Calculated properties

## Ti5Ru [P4/mmm, No. 123]
HSE03 results
density of states within about 0.2 eV of the Fermi level: 1.010 states/eV per atom

## IrRuCu2Al4 [P3m1]
HSE06 hybrid DFT results
density of states within about 0.2 eV of the Fermi level: 0.373 states/eV per atom

## Ru3Pd3Ge2Si [P-6, No. 174]
DFT (PBEsol) results
elastic constant C33: 239.7 GPa
elastic constant C44: 78.85 GPa
Poisson's ratio (Hill average): 0.392
longitudinal speed of sound in a polycrystal: 5.133 km/s
transverse speed of sound in a polycrystal: 2.164 km/s
elastic Debye temperature: 299.9 K

## Mo3In [P4/mmm, No. 123]
SOGGA results
volume: 16.5 Å³ per atom

## TaWRu4Pt2 [C2/m, No. 12]
HSE06 hybrid DFT results
calculated band gap: 0.00 eV

## VGe2 [P6_222, No. 180]
r2SCAN meta-GGA results
density: 7.534 g/cm³
mean distance to the nearest neighbour: 2.584 Å
lattice constant a: 4.778 Å
lattice constant c: 6.562 Å
mean distance from the V site to its 10 nearest neighbours: 2.690 Å
measured: a = 4.806, c = 6.634 Å (C40 (CrSi2 type), metastable, synthesized at high pressure, X-ray powder diffraction)

## ZrNbAl4 [F-43m, No. 216]
MS0 results
volume: 16.7 Å³ per atom

## ferroelectric orthorhombic HfO2, at a pressure of 2.5 GPa
DSH results
calculated smallest direct gap: 7.199 eV
measured: HfO2 (phase not stated) at ambient pressure: smallest direct gap = 5.9 eV

## Cu4AlSn [F-43m, No. 216]
PET-MAD-S 1.6 (machine-learned potential) results
volume: 13.9 Å³ per atom

## Ga2Al2P3Sb [C2, No. 5]
GFN1-xTB (tight binding) results
elastic Debye temperature: 356.7 K

## YCo2P2 [I4/mmm], -2.4% biaxial strain in the (100) plane, other dimensions held
r2SCAN meta-GGA results
density of states within about 0.2 eV of the Fermi level: 0.314 states/eV per atom
spin polarisation near the Fermi level: 4.01 %
largest spin moment on one atom: 0.809 μB
energy relative to the unstrained cell: 20.11 meV/atom
mean in-plane stress, positive in tension: -10.41 GPa

## Ge2S3Se [Pm], +2% biaxial strain in the (100) plane, other dimensions held
DFT-LDA results
energy relative to the unstrained cell: 9.282 meV/atom
mean in-plane stress, positive in tension: 3.700 GPa